Simulation summary

compound, system, method, remark, quadrupole coupling C_Q of ¹⁷O [MHz]
amorphous indium gallium zinc oxide with an atomic ratio of In:Ga:Zn = 2:1:1, "O atom (bonded to 1 In and 3 Zn; 3.12 Å from the defect) (the lower in coupling of 2 such) at interstitial H (charge -1; as H on metal; nearest metals Zn at 1.6 Å, In at 2.1 Å, Ga at 2.7 Å, Zn at 2.8 Å and In at 3.2 Å)", HSE06 on r2SCAN geometries, such values missed their lab check; a learned potential made the glass; usually not the lowest form at this charge, -2.73